zirconium rhodium germanide ZrRh₃Ge₂ (P6₃/mmc), (101̄0) face, 3.7 Å slab
functional: r²SCAN
mean distance to the closest neighbouring atom: 2.490 angstrom
vertical distance between the film's topmost and bottommost nuclei: 2.337 angstrom
minimum atomic pair distance r_min: 2.397 angstrom

Zr₂CoGa intermetallic (P2₁/m), (010) face, 3.7 Å slab
functional: r²SCAN
D(E) averaged from about 0.2 eV below to about 0.2 eV above E_F: 0.842 states/eV per atom